Within r2SCAN, a TaTcIrAl(1 1 0) slab [F-43m] (8.7-Å-thick slab) is found to have an E<sub>vac</sub> − E<sub>F</sub> of 4.7 eV. an In<sub>2</sub>Ga<sub>3</sub>P<sub>4</sub>As(0 1 0) slab [Cm] (4.0-Å-thick slab) was studied in HISS+SOC, where its calculated direct band gap equals 2.839 eV.